rev-vdW-DF2 run on adsorbate-free Ir(111), band of the rock of CH3 bonded to N (the 2nd highest in wavenumber of 3 such; one mode per cell) at the reacting site after the step SiMe3* → SiMe2* + Me* (earlier: SiMe3(NMe2) dissociates at its bond to NMe2), lateral cell size 1.0 nm² (remark: not checked against measurements; the product may have lower forms) finished: IR intensity per cell with the field normal to the surface = 0.0 km/mol
r²SCAN on HSE06 geometries run on AlN, Be–Zn complex (Be_Al–Zn_Al), Q = -1, S = 1/2, point group ~Cs finished: combined contribution of all aluminum atoms to the net spin magnetisation = 0.01 electrons, combined contribution of all beryllium atoms to the net spin magnetisation = -0.01 electrons, combined contribution of all nitrogen atoms to the net spin magnetisation = 0.94 electrons, combined contribution of all zinc atoms to the net spin magnetisation = 0.05 electrons
r²SCAN+rVV10 on rev-vdW-DF2 geometries run on bare Rh(111) substrate, ordered monolayer of the thiol C11H25NS (R-SH → RS* + ½ H2, R = 11-aminoundecyl), 1-molecule cell, 5.36 molecules/nm² (remark: this kind of calculation missed its lab check; such changes were mostly too negative) finished: work-function modification Δϕ due to the coating = -2.19 eV
r²SCAN+rVV10//rev-vdW-DF2 run on CH3CH2OH on the Ru(0001) surface at a 2,3-dimethyl-1,3-butadiene precoverage of 1.3 molecules nm⁻², 1.59 nm² cell, dmbd: 2,3-dimethylbutadiene (remark: the same calculation in rev-vdW-DF2 missed its lab check on clean surfaces) finished: energy of adsorption (negative = exothermic) = -0.91 eV